Simulation summary

r²SCAN gives ScMg2Sb (P4/mmm, No. 123) an ε″ (interband, 3 eV) of 15 and an ε″ (interband, 5 eV) of 9.1.
r²SCAN predicts that Zr3Ir2Zn (P4/mmm) has an ε″ (interband, 0.5 eV) of 42, an ε″ (interband, 0.75 eV) of 39, an ε″ (interband, 1 eV) of 42, an ε″ (interband, 1.25 eV) of 33, an ε″ (interband, 1.5 eV) of 31 and an ε″ (interband, 2 eV) of 21.
r²SCAN gives ordered Ga0.5Al0.5 (C2/m, No. 12) an ε″ (interband, 0.5 eV) of 50, an ε″ (interband, 0.75 eV) of 51, an ε″ (interband, 1 eV) of 59, an ε″ (interband, 1.25 eV) of 72, an ε″ (interband, 1.5 eV) of 39 and an ε″ (interband, 2 eV) of 14.
r²SCAN gives Hf4ZrGa (C2/m, No. 12) an ε″ (interband, 3 eV) of 15 and an ε″ (interband, 5 eV) of 9.3.
r²SCAN gives Pt7Sn (Fm-3m, No. 225) an ε″ (interband, 3 eV) of 12 and an ε″ (interband, 5 eV) of 6.4.
r²SCAN gives cubic Laves phase ScNi2 an ε″ (interband, 3 eV) of 12 and an ε″ (interband, 5 eV) of 9.2.
r²SCAN gives CuAuIn2 (Amm2, No. 38) an ε″ (interband, 3 eV) of 8.1 and an ε″ (interband, 5 eV) of 3.4.
r²SCAN gives SrPtGa3 (Cmcm) an ε″ (interband, 3 eV) of 11 and an ε″ (interband, 5 eV) of 6.5.